- InP (indium(III) phosphide) in F4̄3m, ordered As-for-P substitution (1 per 8 P sites), cell formula In₈P₇As, SG F4̄3m, charge 0, tensile axis [111], other σij = 0: r2SCAN separation of the indium–phosphorus neighbours most extended by the load at 0% applied tensile strain 2.567 Å, separation of the indium–phosphorus neighbours most extended by the load at 1% applied tensile strain 2.580 Å, separation of the indium–phosphorus neighbours most extended by the load at 2.5% applied tensile strain 2.601 Å, separation of the indium–phosphorus neighbours most extended by the load at 5% applied tensile strain 2.640 Å, separation of the indium–phosphorus neighbours most extended by the load at 7.5% applied tensile strain 2.689 Å, separation of the indium–phosphorus neighbours most extended by the load at 10% applied tensile strain 2.744 Å